Compound & Space group & System & Method & Result \\
\hline
ZnWO4 & P2/c & - & hybrid DFT (HSE06) & calculated direct band gap 4.44 eV; calculated E$_g$^SOC 4.41 eV \\
Pt$_3$Te$_2$ & P-3m1 & - & DFT (r2SCAN) & magnetic moment per atom 0.0 μB per atom \\
(102)-oriented MgZr$_2$N$_3$ surface & Pnma & - & DFT (r2SCAN) & E$_{vac}$ − E$_F$ 2.3 eV \\
(311)-oriented o-Ni$_4$B$_3$ surface & - & spin-unpolarized & DFT (r2SCAN) & surface energy σ 2.4 J m-2 \\
trigonal GST-147 & - & - & HSE06+D3 & magnetic moment per atom 0.0 μB per atom \\
PdGe$_{15}$Te$_8$Se$_8$ & P1 & - & DFT (r2SCAN) & magnetic moment per atom 0.0 μB per atom \\
FeCo$_{14}$Ge & P4/mmm & - & DFT (r2SCAN) & enthalpy of formation 0.0 eV/atom \\
Nb$_2$BeSi & P2$_1$/m & - & DFT (r2SCAN) & D$_{calc}$ 6.52 g/cm^3; decomposition energy (negative if stable) -49 meV per atom; cohesive energy 5.98 eV/atom; D(E$_F$) 0.24 per eV per atom \\
LiCuAl$_2$Te$_4$ & I-4 & - & DFT (r2SCAN) & calculated band-gap energy 2.0 eV \\
KAg$_2$SbS$_4$ & I-42m & - & DD-r²SCANH with spin-orbit coupling & calculated band-gap energy 1.8 eV \\
LiMoN$_2$ & R3m & - & DFT (r2SCAN) & G 80 GPa; Young's modulus E 208 GPa \\
LaTa2Ir2 & I4/mmm & (001) surface & DFT (r2SCAN) & r2SCAN-calculated fluorine adsorption energy ΔE_F -2.095 eV \\